r2SCAN+rVV10 gives monoclinic Hf0.5Zr0.5O2, space group P21/c, with Al on 12.5% and Ta on 12.5% of cation sites (fully relaxed, single Hf12Zr12Al4Ta4O64 SQS) (remark: not checked against measurements) a Hill bulk modulus of 208 GPa and a Hill shear modulus of 91 GPa.
r2SCAN+rVV10 predicts that H2 adsorbed on a full inhibitor layer of HCOOH (bound by HCOOH + OH* → CHO2* + H2O; 4.1 per nm²) on OH-terminated amorphous SiO2 (4.1 OH nm⁻²) (lateral cell area: 1.45 nm²) (remark: one patch of a glass that a learned potential made; the slab has a lower form) has a shortest distance from the molecule's H to the surface's O of 2.79 Å and a net Bader charge of the adsorbed molecule of 0.01 e.
PBE0-D3(BJ)//ωB97X-D3(BJ) predicts that the I-loss channel forming SnClI⁻ in DEA to gaseous SnClI2 (remark: not checked against measurements) has a thermochemical threshold energy at 0 K of -0.74 eV.
r2SCAN+rVV10 gives SiCl4 on amorphous Si2N2O with NH2, OH and NH surface densities of 1.7, 3.4 and 3.4 nm⁻² (molecular adsorbate, areal density 0.85 nm⁻²) (remark: one small patch, and a learned potential made the glass; the surface is metastable, as it has a lower form) a net Bader charge on the adsorbate of 0.00 e and a vacuum level shift on adsorption of 0.06 eV.
scalar-relativistic PBE0 gives the Ca + Cs system (two neutral atoms in free space) (state: lowest found, energy reference: free atoms) (remark: not checked against measurements) an interaction energy (1.2 Å apart) of 95.10 eV, an interaction energy (1.3 Å apart) of 68.42 eV, an interaction energy (1.4 Å apart) of 49.90 eV, an interaction energy (1.5 Å apart) of 36.22 eV, an interaction energy (1.6 Å apart) of 26.60 eV and an interaction energy (1.8 Å apart) of 14.59 eV.
ωB97M-V/SMD//B3LYP-D4 predicts that the aqueous cleavage of the Si-O bond of Si(OSiH3)(OH)2-OSiH3 (a cluster model of SiO2) by water (helped by acetic acid) (3 further explicit waters, etchant at 1 mol/L, associative path) (remark: this method missed its lab check) has a gas-phase electronic part of the Gibbs energy barrier at 25 °C of -2.3 kJ/mol, a continuum solvation part of the Gibbs energy barrier at 25 °C of 6.2 kJ/mol, a zero-point part of the Gibbs energy barrier at 25 °C of 12.5 kJ/mol, a thermal enthalpy part of the Gibbs energy barrier at 25 °C of -5.7 kJ/mol and an entropic (-TΔS) part of the Gibbs energy barrier at 25 °C of 69.0 kJ/mol.
RPBE//rev-vdW-DF2 predicts that the reaction Al(C2H5)2(EtCp)* → Al(C2H5)2* + (EtCp)* on Al/Co-terminated CoAl(110) (remark: may include the slab's own magnetism) has an activation barrier from the adsorbed reactant of 0.19 eV and an energy of the transition state relative to the gas-phase reactant of -0.38 eV.
r2SCAN+rVV10 gives the etch step (*Si)GeF3 + F(g) → *Si• + GeF4(g) (F• breaking the last Ge-Si back bond, from the Ge side) on Si(111) covered by 1 ML H (one per top Si atom) (lateral cell area of 1.15 nm²) (remark: this method missed its lab check on barriers; a barrierless path may exist; a lower path may exist; its electronic state is in doubt; no saddle was found; semilocal DFT tends to lower or remove radicals' barriers) an activation barrier (from the start of the path) of 0.45 eV and an overall barrier (largest rise from any state to a later one, desorption included) of 0.45 eV.
LAK ΔSCF on r2SCAN geometries gives an In atom (with a share of the trapped electrons; neighbours O at 2.11, 2.21 and 2.39 Å; nearest metal Ga at 2.97 Å; 1.5 Å from the defect) at an O vacancy (charge 0; the missing O was bonded to 1 In, 1 Ga and 2 Zn; nearest metals In at 1.5 Å, Ga at 1.8 Å, Zn at 2.2 Å, Zn at 2.7 Å and Ga at 3.5 Å) in amorphous InGaZnO4 generated with a cooling rate of 3 K/ps (remark: not checked against measurements; a learned potential made the glass; includes a lasting rearrangement of the glass) a core-level In 3d binding-energy shift (relative to its element's mean in the defect-free film) of -0.26 eV.
r2SCAN+rVV10 gives •Si≡(Ge,O,Si) dangling bond near the interface of the HfO2/SiO2/Si0.75Ge0.25(001) stack with the Si0.75Ge0.25 strained to Si (0.6 Å into the Si0.75Ge0.25 from interface 1, the upper (001) face of Si0.75Ge0.25 against SiO2, total charge 0, reaction: among the atoms of Si-Cl + H2O, a step that breaks Si-Cl and O-H and forms Si-O, Hf-Cl and O-H) (remark: one path at one site in one model; not checked against measurements) a reaction energy (final less initial state) of -1.99 eV.
r2SCAN + a Boltzmann size-effect model predicts that CsCl-type rhodium aluminide (no grain boundaries, completely diffuse surface scattering, orientation average) (remark: not checked against measurements; its bulk resistivity comes from a calculation that missed its lab check) has a square-wire resistivity at 295 K (5 nm wide) of 39.1 μΩ cm, a square-wire resistivity at 295 K (10 nm wide) of 22.4 μΩ cm, a square-wire resistivity at 295 K (20 nm wide) of 13.7 μΩ cm and a square-wire resistivity at 295 K (50 nm wide) of 8.14 μΩ cm.
B2GP-PLYP-D3(BJ)//ωB97X-D3(BJ) gives gaseous SnH3Br (name: bromotrihydridotin) (remark: not checked against measurements) a vertical ionization energy of 10.37 eV, an adiabatic ionization energy of 9.98 eV, an adiabatic electron affinity of 0.66 eV and an anion vertical detachment energy of 2.17 eV.
scalar-relativistic LDA predicts that the Br + Hg system (two neutral atoms in free space) (state: lowest found, energy reference: free atoms) (remark: not checked against measurements) has an interaction energy (2.4 Å apart) of -1.354 eV.
ωB97M-V//ωB97X-D3(BJ) predicts that gaseous RuF6 (name: ruthenium hexafluoride) (remark: the singlet is spin-contaminated, so the true gap is probably about twice this) has an electronic energy of the singlet relative to the triplet of 0.31 eV.
transition-state theory on rev-vdW-DF2//r2SCAN+rVV10 gives H2 adsorbed on bare tetragonal W2N(001), of the β-Mo2N type (A = 1.46 nm², P = 10 Pa) (remark: not checked against measurements; its electronic state is in doubt; the adsorbed molecule has a nearly broken bond; the slab has a lower form) a log10 of the equilibrium fractional coverage by the intact molecule, ignoring reactions (250 °C) of -4.6.
HISS gives W on Hf's site in HfZrO4 in Pc (net spin 1 μB at charge +1 and 2 μB at charge 0) (remark: the host also self-traps holes; such barriers missed their lab check, and real ones can be far lower) a Marcus capture barrier (hole capture at charge 0) of 1.97 eV.
DFT (PBEsol) predicts that polar orthorhombic (Pca21) HfO2 with In on 6.25% of the cation sites and Ta on 6.25% of the cation sites (stress-free, one quasi-random Hf28In2Ta2O64 cell, single domain, axis 1 the long one and 3 along the polarization as counted from fluorite) (remark: not checked against measurements) has a piezoelectric constant d33 of -2.0 pm/V, a piezoelectric constant d31 of -3.7 pm/V, a piezoelectric constant d32 of -1.5 pm/V, a piezoelectric constant d15 of -2.9 pm/V, a piezoelectric constant d24 of 7.6 pm/V and a piezoelectric constant d33,f of a clamped film (along c) of -3.60 pm/V.
rev-vdW-DF2 predicts that the reaction SiF3N(CH3)2* → SiF2N(CH3)2* + F* on Si-terminated MnP-type RhSi(011) (axes b < a < c) (remark: the saddle is mainly another motion than the bond's breaking) has a Si-F distance in the transition state (breaking bond) of 1.64 Å, a magnitude of the transition state's imaginary frequency (rigid slab) of 64 cm-1, a net Bader charge on the adsorbate in the transition state of -0.35 e and a zero-point correction to the forward barrier of -0.02 eV.
r2SCAN+rVV10//rev-vdW-DF2 gives CH3N(C)CH2CNCH* → CH3N(C)CH2CNC* + H* on Ni(111) (remark: not checked against measurements) a reaction energy (each species adsorbed separately) of -0.20 eV.
transition-state theory on optB88-vdW//r2SCAN+rVV10 predicts that (cyclopentadienyl)tris(dimethylamido)hafnium adsorbed on a full inhibitor layer of trichloro(propyl)silane (bound by Si(nPr)Cl3 + H* → SiC3H7Cl2* + HCl; 2.5 per nm²), less one molecule per cell, on OH-terminated amorphous HfO2 (6.7 OH nm⁻²) (A = 1.19 nm², P = 10 Pa) (remark: not checked against measurements; one patch of a glass that a learned potential made; with estimated vibrations) has a log10 of the equilibrium fractional coverage by the intact molecule, ignoring reactions (250 °C) of -2.5.
HSE06 hybrid DFT gives Hf_Mo in rhombohedral molybdenum disulphide (remark: spin-orbit coupling matters here, and is left out; less sure for a partly filled d or f shell) a transition level above valence band (-1/-2) of 0.55 eV and a transition level below conduction band (-1/-2) of 0.79 eV.
r2SCAN-D4/SMD//B3LYP-D4 with no outer waters gives the aqueous conversion of [Ce(C2O4)(H2O)6]²⁺ (square antiprismatic, singlet, ligand bound by 2 carboxyl O) to [Ce(C2HO4)(OH)(H2O)6]²⁺ (tricapped trigonal prismatic, singlet, ligand bound by 2 carboxyl O, protonated at carboxyl O) (balanced by liquid water; ligand, in any protonation state: oxalate) (remark: not checked against measurements) a standard Gibbs energy change at 25 °C of 25.1 kJ/mol.
harmonic transition-state theory on rev-vdW-DF2 predicts that the elementary step Si(CH3)2(CHCH2)* + * → Si(CH3)2* + CH2CH* on Cu(111) (remark: this method missed its lab check on barriers) has a log10 of the forward rate constant in s⁻¹ (200 °C) of 3.8, a log10 of the forward rate constant in s⁻¹ (300 °C) of 5.5, a log10 of the forward rate constant in s⁻¹ (400 °C) of 6.7 and a log10 of the backward rate constant in s⁻¹ (300 °C, per site at unit coverages) of 12.2.
ωB97M-V//ωB97X-D3(BJ) gives the gas-phase ligand exchange BCl3 + SiH2I2 → BCl2I + SiH2ClI a Eckart tunneling factor at the highest transition state (100 °C) of 1, a Eckart tunneling factor at the highest transition state (200 °C) of 1, a Eckart tunneling factor at the highest transition state (300 °C) of 1 and a Eckart tunneling factor at the highest transition state (400 °C) of 1.